1. ZnAl₁₀O₁₆ (R3m, rhombohedral): r2SCAN meta-GGA ΔEf -3.19 eV atom⁻¹
2. pyrochlore Nd₂Ru₂O₇: r2SCAN meta-GGA ΔEf -2.36 eV atom⁻¹
3. AgS2 (Pa-3): r2SCAN meta-GGA ΔEf -0.08 eV atom⁻¹
4. CdHfN₂ (P3m1, trigonal): r2SCAN meta-GGA ΔEf -0.97 eV atom⁻¹
5. MoZnAl₂ (I4/mmm, tetragonal): r2SCAN meta-GGA ΔEf -0.30 eV atom⁻¹
6. K₂HfO₃ (P6₃/mcm, hexagonal): r2SCAN meta-GGA ΔEf -2.72 eV atom⁻¹
7. Ti₃Ta₂C₄ (C2/m, monoclinic): r2SCAN meta-GGA ΔEf -0.89 eV atom⁻¹
8. Mg3Ga2S6 (R3): r2SCAN meta-GGA ΔEf -1.25 eV atom⁻¹